Calculated properties

At the HSE06 level, a chlorine-for-tellurium substitution in ordered Mg$_{0.75}$Cd$_{0.25}$Te (P$\bar{4}$3m, cubic) (ordered alloy) (remark: spin-orbit coupling matters here, and is left out; the host's gap may be too narrow; this method missed its lab check) shows a transition level above valence band (+1/-1) of 2.35 eV and a transition level below conduction band (+1/-1) of 0.40 eV.
According to HISS, a complex of a gallium antisite on the zinc site and the indium vacancy in indium gallium zinc oxide (InGaZnO$_{4}$) (P2/m, monoclinic) (with an ordered cation distribution, In sublattice site surrounded by 6 O at 2.19 Å on average, net spin moment 2 μB when the charge is 0 and 1 μB when it is -1) (remark: one charge is never the lowest (negative U); the same atoms are lower as another defect; this method missed its lab check) has a transition level above valence band (0/-1) of 1.35 eV and a transition level below conduction band (0/-1) of 2.69 eV.
At the DD-r2SCAN level, an interstitial tantalum atom in gallium arsenide (GaAs) (total magnetic moment 3 μB for q = +2 and 2 μB for q = +1) shows a transition level above valence band (+2/+1) of 0.88 eV and a transition level below conduction band (+2/+1) of 0.47 eV.
According to r2SCAN+rVV10 with HSE06 band edges + a hydrogenic model with r2SCAN's band mass, an interstitial lithium atom in wurtzite CdSe (P6$_{3}$mc, hexagonal) (remark: a lower state may be missing; spin-orbit coupling matters here, and is left out) has a transition level above valence band (+1/0) of 1.57 eV and a transition level below conduction band (+1/0) of 0.02 eV.
At the HSE06 level, a bismuth-for-indium substitution in ordered In$_{0.75}$Al$_{0.25}$As (P$\bar{4}$3m, cubic) (ordered alloy) (remark: spin-orbit coupling matters here, and is left out) shows a transition level above valence band (+1/0) of 0.73 eV and a transition level below conduction band (+1/0) of 0.31 eV.
According to r2SCAN, a complex of a sulfur-for-oxygen substitution and an interstitial hydrogen atom in monoclinic HfO$_{2}$ (O site in a shell of 3 Hf, mean radius 2.08 Å, charge states 0 and -1 with net moments of 1 μB and 0 μB respectively) (remark: one charge is never the lowest (negative U); this method missed its lab check) has a transition level above valence band (0/-1) of 2.06 eV and a transition level below conduction band (0/-1) of 2.52 eV.
According to HISS, an osmium-for-titanium substitution in rutile TiO$_{2}$ (total magnetic moment 2 μB for q = +2 and 3 μB for q = +1) (remark: depends on the cell's size; this method missed its lab check) has a transition level above valence band (+2/+1) of 1.44 eV and a transition level below conduction band (+2/+1) of 2.72 eV.
According to HSE06, an interstitial aluminum atom in sinoite (Si$_{2}$ON$_{2}$) (remark: a lower state may be missing; a charge may not be stable; the host's gap may be too narrow; this method missed its lab check) has a transition level above valence band (-2/-3) of 5.52 eV and a transition level below conduction band (-2/-3) of 1.07 eV.
At the HSE06 level, interstitial Co in cubic Y2O3 (Ia-3) (remark: a lower state may be missing; less sure for a partly filled d or f shell; a charge may not be stable; the carriers may be the host's own; the host's gap may be too narrow; this method missed its lab check) shows a transition level above valence band (+4/+3) of 0.07 eV, a transition level below conduction band (+4/+3) of 5.59 eV, a transition level above valence band (-1/-2) of 5.52 eV and a transition level below conduction band (-1/-2) of 0.14 eV.
According to HSE06, a molybdenum-for-tin substitution in rutile SnO$_{2}$ (total magnetic moment 0 μB for q = +2 and 1 μB for q = +1) has a transition level above valence band (+2/+1) of 1.22 eV and a transition level below conduction band (+2/+1) of 1.64 eV.
At the HISS level, a complex of a beryllium-for-aluminum substitution and the nitrogen vacancy in aluminum nitride (AlN) (total magnetic moment 1 μB for q = +1 and 0 μB for q = 0) (remark: this method missed its lab check) shows a transition level above valence band (+1/0) of 2.30 eV and a transition level below conduction band (+1/0) of 4.31 eV.
At the HSE06 level, Cl on C's site next to N on C's site in 4H-SiC (P63mc) (in its lowest form at each charge) (remark: not checked against measurements) shows a transition level above valence band (+1/0) of 2.55 eV, a pressure coefficient of the transition level's height above the valence band (+1/0) of 6 meV/GPa and a pressure coefficient of the transition level's depth below the conduction band (+1/0) of -4 meV/GPa.
According to HSE06, Au on B's site in cubic BAs (F-43m) (remark: spin-orbit coupling matters here, and is left out; less sure for a partly filled d or f shell) has a transition level above valence band (+1/0) of 0.36 eV, a transition level below conduction band (+1/0) of 1.46 eV, a transition level above valence band (0/-1) of 0.92 eV and a transition level below conduction band (0/-1) of 0.91 eV.
According to dielectric-dependent range-separated hybrid r2SCAN, NH$_{3}$_Se defect in free-standing single-layer 2H-WSe$_{2}$ (remark: the same atoms are lower as another defect; such values missed their lab check) has a transition level above valence band (+1/0) of 0.83 eV, a transition level below conduction band (+1/0) of 1.74 eV, a transition level relative to the vacuum level (+1/0) of -4.93 eV, a transition level above valence band (0/-1) of 2.09 eV, a transition level below conduction band (0/-1) of 0.48 eV and a transition level relative to the vacuum level (0/-1) of -3.67 eV.
According to DD-r2SCAN, a complex of a fluorine-for-oxygen substitution and a zirconium-for-scandium substitution in cubic Sc$_{2}$O$_{3}$ (minimum-energy configuration at every charge state) (remark: not checked against measurements) has a transition level above valence band (0/-1) of 6.12 eV, a pressure coefficient of the transition level's height above the valence band (0/-1) of 16 meV/GPa and a pressure coefficient of the transition level's depth below the conduction band (0/-1) of -8 meV/GPa.
At the DD-RSH-CAM level, a rhodium-for-arsenic substitution in monoclinic As$_{2}$Se$_{3}$ (occupying 4e with 3 Se neighbours at an average 2.42 Å) (remark: less sure for a partly filled d or f shell) shows a transition level above valence band (0/-1) of 1.45 eV and a transition level below conduction band (0/-1) of 0.70 eV.
According to HSE06, Au on Dy's site in Dy2O3 (Ia-3) (on the 24d site with 6 O neighbours at a mean 2.28 Å) (remark: spin-orbit coupling matters here, and is left out; less sure for a partly filled d or f shell; the carriers may be the host's own; a charge may not be stable; the host's gap may be too narrow) has a transition level above valence band (+2/0) of 1.13 eV and a transition level below conduction band (+2/0) of 4.33 eV.
At the DD-RSH-CAM level, a manganese-for-aluminum substitution in ordered AlSb$_{0.5}$As$_{0.5}$ (P$\bar{4}$m2, tetragonal) (ordered alloy) (remark: spin-orbit coupling matters here, and is left out; less sure for a partly filled d or f shell; this method missed its lab check) shows a transition level above valence band (0/-1) of 0.40 eV and a transition level below conduction band (0/-1) of 1.03 eV.
According to DD-r2SCAN, a silver-for-magnesium substitution in magnesium oxide (MgO) (total magnetic moment 2 μB for q = +1 and 1 μB for q = 0) has a transition level above valence band (+1/0) of 2.55 eV and a transition level below conduction band (+1/0) of 6.08 eV.
At the HSE06 level, H_ad–Hf_Mo complex, free-standing 2H-phase MoSe$_{2}$ single layer (remark: depends on the cell's size; the same atoms are lower as another defect; such values missed their lab check) shows a transition level above valence band (+1/0) of -0.15 eV, a transition level below conduction band (+1/0) of 2.12 eV and a transition level relative to the vacuum level (+1/0) of -5.87 eV.
At the DD-RSH-CAM level, a palladium-for-tantalum substitution in ferroelectric LiTaO$_{3}$ (remark: less sure for a partly filled d or f shell; a charge may not be stable) shows a transition level above valence band (+2/+1) of 2.05 eV, a transition level below conduction band (+2/+1) of 4.49 eV, a transition level above valence band (+1/0) of 2.20 eV, a transition level below conduction band (+1/0) of 4.34 eV, a transition level above valence band (0/-1) of 2.23 eV and a transition level below conduction band (0/-1) of 4.31 eV.
According to PBEsol on r2SCAN geometries, an interstitial W solute atom in amorphous Si:H with c_H = 10 at.% (mean over the most stable site of each cell) (remark: not checked against measurements; a learned potential made the glass; charge or spin leaves the guest in some cells; an electronic state is unsure; inside a band) has a transition level above valence band (+2/+1) of -0.01 eV.
According to G0W0@r2SCAN + r2SCAN+rVV10 relaxation energies, a germanium-for-cadmium substitution in cadmium telluride (CdTe) (remark: spin-orbit coupling matters here, and is left out; not converged with the cell's size; not checked against measurements) has a transition level above valence band (+2/+1) of 0.60 eV and a transition level above valence band (+1/0) of 0.88 eV. As measured, CdTe (F-43m) has a defect level below the conduction band of 0.95 eV (for Ge, deep donor, Cd site).
According to r2SCAN, a complex of substitutional zinc and substitutional zinc in Si (total magnetic moment 2 μB for q = 0 and 1 μB for q = -1) (remark: the spin is unsure; a lower electronic state was found; this method missed its lab check) has a transition level above valence band (0/-1) of 0.15 eV and a transition level below conduction band (0/-1) of 0.62 eV.